Computed values

* V$_{2}$Al (space group I4/mmm, no. 139), neutral vanadium vacancy ($\mathrm{Vac_{V}}$), 27-atom cell, Al-rich growth conditions: PET-OMat-S (machine-learned potential) E$_{form}$ 1.93 eV
* HfSnSSe$_{3}$, free-standing 2D crystal: LAK VBM depth below vacuum 6.47 eV
* LiSr4B3N6 (space group Im-3m), neutral N vacancy, 28-atom cell: optB88-vdW total spin magnetic moment of the cell 0.925 μB, max. atomic spin moment m$_{s}$ 0.086 μB
* Bi$_{2}$InO$_{4}$F (space group C2/m, no. 12): SG4 harmonic mean of the directional hole effective masses 1.563 m₀
* Mg$_{5}$AgIn$_{4}$(110) surface (space group P4/mmm, no. 123), film thickness 4.6 Å: HSEsol (remark: doubtful: it includes the strain energy of another functional's geometry) surface energy per unit area 0.73 J m-2
* Ta5Nb3W8 (space group Cmm2): r2SCAN+SOC D(E) averaged from about 0.4 eV below to about 0.4 eV above E$_{F}$ 0.770 states/eV per atom
* Zr$_{4}$As$_{3}$ (space group I-43d, no. 220), neutral zirconium interstitial ($\mathrm{Zr_{i}}$), 28-atom host supercell: DFT (r2SCAN) D(E) averaged from about 0.4 eV below to about 0.4 eV above E$_{F}$ 0.551 states/eV per atom
* TaSn$_{3}$Te$_{4}$S$_{2}$Se$_{2}$ (space group Pm, no. 6): DFT (LDA) D(E) averaged from about 0.4 eV below to about 0.4 eV above E$_{F}$ 0.352 states/eV per atom
* HfTi$_{3}$Mo$_{4}$C$_{8}$ (space group P2/m, no. 10), neutral carbon vacancy ($\mathrm{V_{C}}$) (site 1 of 3), 32-atom host supercell: r2SCAN-L D(E) averaged from about 0.4 eV below to about 0.4 eV above E$_{F}$ 0.353 states/eV per atom
* ZrRh$_{2}$Cu (space group Fm-3m, no. 225), nickel on the copper site ($\mathrm{Ni_{Cu}}$), 1-in-8 replacement: PBEsol+DMFT maximum long-time d-shell magnetic moment in the paramagnetic phase 0.705 μB, max. d-shell μ$_{inst}$ 1.186 μB
* ZrPt$_{5}$As (space group P4/mmm, no. 123), silicon on the arsenic site ($\mathrm{Si_{As}}$), 1-in-4 replacement: DFT (r2SCAN) substitution energy -1.60 eV
* D022 niobium trialuminide, hafnium on the aluminum site ($\mathrm{Hf_{Al}}$) (site 1 of 2), 1-in-27 replacement: r2SCAN+D3(BJ)-ATM+SOC substitution energy 0.94 eV